DFT-PBEsol run on ordered In₀.₁₂₅Ga₀.₈₇₅Sb (Pmm2, no. 25), neutral Li interstitial defect, 32-atom simulation cell finished: largest displacement magnitude among host-lattice atoms = 0.090 Å
DFT (LDA) run on MgZnW2O8 (P2) finished: calculated bandgap energy = 3.07 eV
PET-OMAD-S (machine-learned potential) run on Ga₂Rh₂Y (P4/nmm, no. 129) finished: elastic stiffness constant C44 = 20.39 GPa, polycrystalline Poisson's ratio ν (Hill average) = 0.408, vL (polycrystal) = 4.488 km/s, aggregate shear-wave velocity VS = 1.766 km/s, Debye temperature from elastic constants = 230.0 K
DFT-PBEsol run on Ru₂Cr (C2/m, no. 12) finished: cell parameter a = 9.553 Å, lattice parameter b = 2.654 Å, lattice parameter c = 6.213 Å, ρ_calc = 11.06 g/cm3, average nearest-neighbor distance ⟨dNN⟩ = 2.558 Å, β angle of the conventional unit cell = 104.3 °
HSE12 run on FeOBr (P2/c), neutral O vacancy, 24-atom cell finished: calculated E_gap (HOMO-LUMO) = 1.780 eV, total spin magnetic moment of the cell = 0.000 μB, maximum local spin moment = 4.110 μB
DFT-PBEsol run on Zn₃AuCa (C2/c, no. 15), neutral Au monovacancy, 30-atom simulation cell finished: density of states within about 0.4 eV of the Fermi energy = 0.448 states/eV per atom
DFT-PBEsol run on PtSc, (110) film, ~14 Å thick, outermost Pt replaced by Ir finished: calculated bandgap energy = 0.00 eV
DFT (r2SCAN) run on Pt₅Rh₇ (C2/m, no. 12), Au incorporated on the Rh sublattice (next to 5 Pt and 7 Rh), on 1 of 21 sublattice sites finished: density of states within about 0.4 eV of the Fermi energy = 1.480 states/eV per atom